orthorhombic MgZn4SeTe4 (No. 44) was studied in PBEsol (remark: without LO-TO splitting), where its top optical phonon equals 301 cm-1.

tetragonal NbCoGe (No. 129) was studied in PBEsol (remark: without LO-TO splitting), where its top optical phonon equals 321 cm-1.

Within MACE-MPA-0 (machine-learned potential), monoclinic Ti6Al3C2N (No. 8) (-2.4% (010) biaxial strain) (remark: without LO-TO splitting) is found to have a top optical phonon of 672 cm-1.

Within HSEsol, rhombohedral K2LiAs (No. 160) (remark: without LO-TO splitting) is found to have a top optical phonon of 286 cm-1.

rhombohedral BaPdCdGa (No. 160) was studied in PBEsol (remark: without LO-TO splitting), where its top optical phonon equals 173 cm-1.

trigonal TiMo2S5Se (No. 156) was studied in GFN1-xTB (tight binding) (remark: doubtful: it relaxed to a cell whose proportions differ from the given one's by over 8%; without LO-TO splitting), where its top optical phonon equals 393 cm-1.

Within HSE06+D3, rhombohedral As2S2Se (No. 166) (remark: without LO-TO splitting) is found to have a top optical phonon of 345 cm-1.

tetragonal LaAgOSe (No. 129) (+2% strain along [001], no Poisson relaxation) was studied in HSE06 (remark: without LO-TO splitting), where its top optical phonon equals 440 cm-1.